DFT results

Crystal, Space group, Case, Theory, Remark, Result
Si (elemental silicon), -, "defect pair of carbon in an interstitial position and nitrogen in an interstitial position, charge 0, spin 1/2, about Cs symmetry, nucleus: Si with 4 Si at 2.33 to 2.36 Å, 5.14 Å from the atom with the most spin, mean of 2 alike", DD-PBE0 on HSE06 geometries, -, net spin within the atom's Voronoi cell 0.016 electrons
HfZrO4, Pc, "N on O's site, polar orthorhombic phase, Hf and Zr in alternate (001) planes, charge +2, spin 1/2, on the O site with 2 Hf and 1 Zr at a mean 2.11 Å, about C1 symmetry, nucleus: Hf with 7 O at 2.07 to 2.28 Å, 3.1 Å from the atom with the most spin", HSE06, -, net spin within the atom's Voronoi cell 0.008 electrons; local s-channel spin population (PAW-sphere projection) 0.001 electrons; p-orbital spin population in the atom's PAW sphere 0.001 electrons; atomic d spin population ρ_d (PAW sphere) 0.006 electrons
beta-Si3N4, P63/m, "interstitial Ta, charge 0, spin 1/2, about S6 symmetry, nucleus: Si with 4 N at 1.73 to 1.74 Å, 5.76 Å from the atom with the most spin, mean of 6 alike", DD-PBE0 on HSE06 geometries, -, net spin within the atom's Voronoi cell 0.000 electrons
Si2N2O (disilicon dinitride oxide), Cmc2_1, "silicon vacancy, charge -3, spin 1/2, about C1 symmetry, nucleus: Si with 2 O at 1.67 Å and 2 N at 1.67 to 1.74 Å, part of the defect, 1.67 Å from the atom with the most spin", r²SCAN on HSE06 geometries, -, net spin within the atom's Voronoi cell 0.007 electrons
cassiterite (tin(IV) oxide), -, "nitrogen substituting for oxygen, charge +1, spin 1, about Cs symmetry, nucleus: Sn with 6 O at 2.05 to 2.11 Å, 4.96 Å from the atom with the most spin, mean of 2 alike", PBEsol on HSE06 geometries, this charge is never the stable one, net spin within the atom's Voronoi cell 0.000 electrons
monoclinic HfO2, P21/c, "interstitial Hf, charge +3, spin 1/2, about C1 symmetry, nucleus: Hf with 7 O at 2.00 to 2.24 Å, 2.92 Å from the atom with the most spin", PBEsol on HSE06 geometries, -, net spin within the atom's Voronoi cell 0.041 electrons
4H-SiC, P63mc, "Mn on Si's site, 4H polytype, charge +1, spin 1, on the hexagonal site of Si, about C3v symmetry, nucleus: Si with 4 C at 1.88 to 1.90 Å, 3.1 Å from the atom with the most spin, mean of 9 alike", DD-PBE0 on HSE06 geometries, may be spin-contaminated, net spin within the atom's Voronoi cell 0.010 electrons
Ge (germanium), -, "divacancy, at the measured lattice, charge -2, spin 1, about C2h symmetry, nucleus: Ge with 4 Ge at 2.45 to 2.46 Å, 6.19 Å from the atom with the most spin, mean of 4 alike", HSE06, the ground state is unsure; probably depends on the cell's size, net spin within the atom's Voronoi cell 0.018 electrons; local s-channel spin population (PAW-sphere projection) 0.003 electrons; p-orbital spin population in the atom's PAW sphere 0.009 electrons
quartz (silicon(IV) oxide), P3_221, "defect pair of tin substituting for silicon and an oxygen interstitial, charge +1, spin 1/2, about C1 symmetry, nucleus: Si with 4 O at 1.60 to 1.62 Å, 3.5 Å from the atom with the most spin", HSE06, -, net spin within the atom's Voronoi cell 0.000 electrons
zinc-blende Si0.5Ge0.5, F-43m, "defect pair of carbon substituting for silicon and a silicon vacancy, an ordered alloy, charge -1, spin 1/2, about Cs symmetry, nucleus: Si with 4 Ge at 2.40 to 2.41 Å, 2.41 Å from the atom with the most spin, mean of 2 alike", HSE06, the ground state is unsure; may be spin-contaminated, net spin within the atom's Voronoi cell 0.052 electrons; local s-channel spin population (PAW-sphere projection) 0.003 electrons; p-orbital spin population in the atom's PAW sphere 0.016 electrons; atomic d spin population ρ_d (PAW sphere) 0.002 electrons
GaN (gallium mononitride), -, "cobalt in an interstitial position, charge +2, spin 3/2, about C3v symmetry, nucleus: Ga with 4 N at 1.90 to 2.02 Å and 1 Co at 2.58 Å, 2.58 Å from the atom with the most spin, mean of 3 alike", DD-PBE0 on HSE06 geometries, -, net spin within the atom's Voronoi cell -0.002 electrons
AlN (aluminium nitride), -, "carbon in an interstitial position, charge 0, spin 1, about Cs symmetry, nucleus: C with 1 N at 1.31 Å and 3 Al at 1.91 to 2.27 Å, part of the defect and with the most spin", r²SCAN on HSE06 geometries, the ground state is unsure, net spin within the atom's Voronoi cell 0.801 electrons